Simulation summary

monoclinic ZrO2 (P21/c), Si on Zr's site next to interstitial O, charge +1, spin 1/2, about C1 symmetry / DD-PBE0 on HSE06 geometries / total spin-up minus spin-down population of the O atoms 1.01 electrons / total spin-up minus spin-down population of the Si atoms -0.01 electrons / total spin-up minus spin-down population of the Zr atoms 0.00 electrons